Computed values

## TbGa$_2$ [P6/mmm]
r²SCAN results
maximum ρλ over the transport axes: 18.2 ×10⁻¹⁶ Ω m²

## BaAu$_6$Al$_4$ [P1]
r²SCAN results
maximum ρλ over the transport axes: 33.5 ×10⁻¹⁶ Ω m²

## WPd5Cu4 [P4/mmm]
r²SCAN results
maximum ρλ over the transport axes: 17.4 ×10⁻¹⁶ Ω m²

## GeSb$_3$Te$_6$ [P2$_1$/m]
r2SCAN+rVV10 results
maximum ρλ over the transport axes: 143 ×10⁻¹⁶ Ω m²

## Sr3Ag2Sb3 [Cmcm]
r2SCAN+rVV10 results
maximum ρλ over the transport axes: 81.3 ×10⁻¹⁶ Ω m²

## Zr$_8$Ge$_2$C$_3$N$_3$ [P$\bar{3}$m1]
r²SCAN results
maximum ρλ over the transport axes: 31.0 ×10⁻¹⁶ Ω m²

## Sc$_8$Fe$_2$In [Imm2]
r²SCAN results
maximum ρλ over the transport axes: 97.7 ×10⁻¹⁶ Ω m²

## La$_5$Sc [R32]
r²SCAN results
maximum ρλ over the transport axes: 43.3 ×10⁻¹⁶ Ω m²

## Sr$_3$Zn$_4$ [Cmcm]
r²SCAN results
maximum ρλ over the transport axes: 61.7 ×10⁻¹⁶ Ω m²

## Y$_5$Ge$_3$ [P6$_3$/mcm]
r²SCAN results
maximum ρλ over the transport axes: 53.1 ×10⁻¹⁶ Ω m²

## Ti3Rh2Ir [P4/mmm]
r²SCAN results
maximum ρλ over the transport axes: 20.3 ×10⁻¹⁶ Ω m²

## YSc$_2$Ni [Pnma]
r²SCAN results
maximum ρλ over the transport axes: 57.1 ×10⁻¹⁶ Ω m²
spin polarization of the current: -5 %

## ScAg$_3$Au$_{12}$ [P4/mmm]
r²SCAN results
maximum ρλ over the transport axes: 15.2 ×10⁻¹⁶ Ω m²

## Sc$_3$AgAu$_2$ [P$\bar{3}$m1]
r²SCAN results
maximum ρλ over the transport axes: 13.9 ×10⁻¹⁶ Ω m²

## Hf$_4$NiP [P4/mcc]
r²SCAN results
maximum ρλ over the transport axes: 22.0 ×10⁻¹⁶ Ω m²

## Nb4Mn2Si5 [Ibam]
r²SCAN results
maximum ρλ over the transport axes: 80.6 ×10⁻¹⁶ Ω m²

## RuIrPd$_2$ [R3m]
r²SCAN results
maximum ρλ over the transport axes: 7.47 ×10⁻¹⁶ Ω m²

## LaAg$_2$Zn [Cmcm]
r²SCAN results
maximum ρλ over the transport axes: 14.0 ×10⁻¹⁶ Ω m²

## Sc$_5$Co$_2$ [C2/c]
r²SCAN results
maximum ρλ over the transport axes: 34.0 ×10⁻¹⁶ Ω m²

## Zr$_5$Ga$_3$S [P6$_3$/mcm]
r²SCAN results
maximum ρλ over the transport axes: 31.9 ×10⁻¹⁶ Ω m²

## Ca6AgAl2 [Immm]
r²SCAN results
maximum ρλ over the transport axes: 42.7 ×10⁻¹⁶ Ω m²
spin polarization of the current: -18 %

## TaCrP [P4/nmm]
r²SCAN results
maximum ρλ over the transport axes: 28.1 ×10⁻¹⁶ Ω m²

## SrMgPdAg [R3m]
r²SCAN results
maximum ρλ over the transport axes: 22.0 ×10⁻¹⁶ Ω m²

## Pt$_2$CdSi [Pmmn]
r²SCAN results
maximum ρλ over the transport axes: 19.9 ×10⁻¹⁶ Ω m²

## AgAu$_2$Zn$_6$ [C2/m]
r²SCAN results
maximum ρλ over the transport axes: 11.8 ×10⁻¹⁶ Ω m²

## Cu$_4$Au$_2$Zn [I4/mmm]
r²SCAN results
maximum ρλ over the transport axes: 13.9 ×10⁻¹⁶ Ω m²

## Ti$_3$NbN [C2/m]
r²SCAN results
maximum ρλ over the transport axes: 18.4 ×10⁻¹⁶ Ω m²

## Sr$_3$Pd$_3$Al$_2$ [Pnma]
r²SCAN results
maximum ρλ over the transport axes: 57.0 ×10⁻¹⁶ Ω m²

## V$_4$Al$_2$CN [P$\bar{3}$m1]
r²SCAN results
maximum ρλ over the transport axes: 43.8 ×10⁻¹⁶ Ω m²

## Na$_4$NiCr$_3$Se$_8$ [R$\bar{3}$m]
r²SCAN results
maximum ρλ over the transport axes: 504 ×10⁻¹⁶ Ω m²
spin polarization of the current: -99 %

## CaAg$_4$Zn [Pmma]
r²SCAN results
maximum ρλ over the transport axes: 22.1 ×10⁻¹⁶ Ω m²

## MgHfZnSn [Pmmm]
r²SCAN results
maximum ρλ over the transport axes: 16.5 ×10⁻¹⁶ Ω m²